First-principles data

## Ca2Co2BC in Imma
GGA-PBEsol results
enthalpy of formation: -0.27 eV/atom

## HfTiV2N4 in R3m
GGA-PBEsol results
enthalpy of formation: -1.48 eV/atom

## Ta5Mn4Fe in P4/mmm
GGA-PBEsol results
enthalpy of formation: -0.26 eV/atom

## ordered Mg0.4Zn0.3Cd0.3Se0.8Te0.2 in Cm
GGA-PBEsol results
enthalpy of formation: -0.75 eV/atom

## ordered CdS0.25Se0.75 in Amm2
GGA-PBEsol results
enthalpy of formation: -0.58 eV/atom

## CuSbSe in P2_13
BEEF-vdW results
remark: doubtful: it includes the strain energy of another functional's geometry
enthalpy of formation: -0.02 eV/atom

## MgBe2P2 in P-3m1
SevenNet-l3i5 (machine-learned potential) results
enthalpy of formation: -0.50 eV/atom

## BeZnTe2 in Pmn2_1
PET-MAD-S 1.6 (machine-learned potential) results
enthalpy of formation: -0.53 eV/atom

## SnPb5O8 in P-1
r²SCAN+rVV10 results
enthalpy of formation: -1.37 eV/atom

## Cr3Rh4 in C2/m
HSE results
remark: doubtful: it includes the strain energy of another functional's geometry
enthalpy of formation: 0.49 eV/atom

## MgBeZnTe3 in P3m1
LDA results
remark: doubtful: it includes the strain energy of another functional's geometry
enthalpy of formation: -0.46 eV/atom

## Pd3NiS8 in R-3m
r²SCAN+D3(BJ) results
enthalpy of formation: -0.31 eV/atom